We ran PBEsol on a neutral N monovacancy (next to 5 Ta) in Ta$_{5}$NbC$_{3}$N$_{3}$ (Imm2) (36-atom supercell) and found that its average DOS within approximately ±0.4 eV of the Fermi level is 0.332 states/eV per atom. We ran PBEsol on a Pd-for-Ir substitution in Ta$_{2}$NbIr (Fm$\bar{3}$m) (dopant: Pd, 12.5%) and found that its average DOS within approximately ±0.4 eV of the Fermi level is 0.589 states/eV per atom. When WN (tungsten mononitride) (P6$_{3}$mc) is calculated with RPBE, the average DOS within approximately ±0.4 eV of the Fermi level is 0.658 states/eV per atom. When a neutral Cu-on-Sb antisite in SrCuSb (P6$_{3}$/mmc) (24-atom supercell) is calculated with PBE (remark: doubtful), the average DOS within approximately ±0.4 eV of the Fermi level is 0.228 states/eV per atom. We ran rev-vdW-DF2 on a neutral S monovacancy (site 4 of 6) in TaWMoS$_{6}$ (Cm) (27-atom supercell) (remark: doubtful) and found that its average DOS within approximately ±0.4 eV of the Fermi level is 0.332 states/eV per atom. We ran optB88-vdW on ordered GaAs$_{0.5}$Sb$_{0.5}$ (P3m1) and found that its average DOS within approximately ±0.4 eV of the Fermi level is 0.051 states/eV per atom. We ran PBEsol on a S-for-P substitution in TaNbMoP$_{3}$ (R3) (1 out of 12) and found that its average DOS within approximately ±0.4 eV of the Fermi level is 0.414 states/eV per atom. We ran PBE on a neutral Ta-on-Nb antisite in TaNbN2 (P-6m2) (36-atom cell) and found that its average DOS within approximately ±0.4 eV of the Fermi level is 0.082 states/eV per atom. We ran rVV10 on 6R-tantalum disulphide (R3m) and found that its average DOS within approximately ±0.4 eV of the Fermi level is 0.545 states/eV per atom. When Cu$_{3}$O$_{4}$ (Fd$\bar{3}$m) is calculated with PBE+U, the average DOS within approximately ±0.4 eV of the Fermi level is 0.523 states/eV per atom, the spin polarization near the Fermi level is 44.80 % and the largest on-site spin moment is 0.858 μ_B. We ran PBE on CoSi$_{2}$ (cobalt disilicide) (I4/mmm) (at a (001) biaxial strain of -1.2%) and found that its average DOS within approximately ±0.4 eV of the Fermi level is 0.356 states/eV per atom. When an I-for-Te substitution in ordered SnS$_{1.5}$Te$_{0.5}$ (P3m1) (1 out of 4) is calculated with AM05, the average DOS within approximately ±0.4 eV of the Fermi level is 0.256 states/eV per atom. When a neutral Mo monovacancy (site 2 of 2) in TiMo$_{2}$PtS$_{8}$ (P3m1) (36-atom supercell) is calculated with PBE, the average DOS within approximately ±0.4 eV of the Fermi level is 0.470 states/eV per atom. When CsCl-type ruthenium monoaluminide is calculated with PBE, the average DOS within approximately ±0.4 eV of the Fermi level is 0.734 states/eV per atom. When PbCSi6 (R3m) is calculated with PBEsol, the average DOS within approximately ±0.4 eV of the Fermi level is 0.233 states/eV per atom. When NiCu3 (C2/m) is calculated with r2SCAN (remark: doubtful: the average over energy may be far from the value at the Fermi level itself, and can even change the other way), the average DOS within approximately ±0.4 eV of the Fermi level is 0.521 states/eV per atom. We ran PBE on a neutral Nb-on-Ta antisite in TaNb2N3 (P-62m) (36-atom cell) and found that its average DOS within approximately ±0.4 eV of the Fermi level is 0.101 states/eV per atom. When V substituting for Ti in TiHfCN (I-4m2) (1 in 8) is calculated with r2SCAN+rVV10, the average DOS within approximately ±0.4 eV of the Fermi level is 0.289 states/eV per atom. When a neutral Na vacancy (11-fold site) in Na6GeSe (P-6m2) (24-atom cell) is calculated with PBEsol, the average DOS within approximately ±0.4 eV of the Fermi level is 0.249 states/eV per atom. When an As-for-Si substitution in A15 trivanadium silicide (dopant: As, 12.5%) is calculated with PBE (remark: doubtful), the average DOS within approximately ±0.4 eV of the Fermi level is 1.117 states/eV per atom. We ran r2SCAN on EuGe2-type CaSi2 (P-3m1) and found that its average DOS within approximately ±0.4 eV of the Fermi level is 0.168 states/eV per atom. When an Al-for-Fe substitution (next to 2 Co, 4 Ni and 6 Pt) in Fe$_{3}$CoPt$_{5}$Ni$_{3}$ (P2/m) (dopant: Al, 8.33%) is calculated with PBE, the average DOS within approximately ±0.4 eV of the Fermi level is 0.822 states/eV per atom, the spin polarization near the Fermi level is -43.93 %, the net spin magnetic moment per cell is 56.76 μ_B and the largest on-site spin moment is 3.170 μ_B. We ran PBE on a Li-for-Cu substitution in CuSnO$_{2}$ (P4/nmm) (dopant: Li, 25%) and found that its average DOS within approximately ±0.4 eV of the Fermi level is 0.308 states/eV per atom. We ran r2SCAN+rVV10 on C16 Zr$_{2}$Ni and found that its average DOS within approximately ±0.4 eV of the Fermi level is 1.067 states/eV per atom. We ran r2SCAN on a neutral Pt monovacancy in L10 PdPt (P4/mmm) (32-atom supercell) (remark: doubtful) and found that its average DOS within approximately ±0.4 eV of the Fermi level is 1.498 states/eV per atom. When a S-for-As substitution (next to 6 Ir and 3 Sc) in ScIrAs (P$\bar{6}$2m) (dopant: S, 11.1%) is calculated with PBEsol, the average DOS within approximately ±0.4 eV of the Fermi level is 0.439 states/eV per atom. We ran r2SCAN on ReRuB$_{4}$ (P$\bar{6}$m2) and found that its average DOS within approximately ±0.4 eV of the Fermi level is 0.186 states/eV per atom. When Ti2SiGe (C2/m) is calculated with PBEsol, the average DOS within approximately ±0.4 eV of the Fermi level is 0.632 states/eV per atom. We ran PBEsol on a neutral Ta monovacancy in ordered Nb$_{0.5}$Ta$_{0.5}$TiSi$_{2}$ (Pmmm) (32-atom supercell) and found that its average DOS within approximately ±0.4 eV of the Fermi level is 0.551 states/eV per atom. When a Bi-for-Sn substitution (next to 3 Ge and 1 Sn) in Sn$_{3}$Ge$_{2}$Si (P3m1) (1 out of 12) is calculated with WC, the average DOS within approximately ±0.4 eV of the Fermi level is 0.139 states/eV per atom. We ran r2SCAN+rVV10 on TaZrTe$_{3}$S (Pm) and found that its average DOS within approximately ±0.4 eV of the Fermi level is 0.469 states/eV per atom. We ran PBEsol on a neutral W interstitial in W2C (P-31m) (27-atom cell) and found that its average DOS within approximately ±0.4 eV of the Fermi level is 0.457 states/eV per atom.